Simulation summary

* intermetallic Rh₃Ni₄(001) slab (No. 139), thickness t = 12.2 Å: DFT (r2SCAN) density of states within about 0.2 eV of the Fermi level 1.028 states/eV per atom, spin polarisation near the Fermi level -60.37 %, largest spin moment on one atom 1.058 μB
* Sr2Pd2Al (Fdd2), (100) surface, 7.7 Å film: DFT (PBEsol) density of states within about 0.2 eV of the Fermi level 0.707 states/eV per atom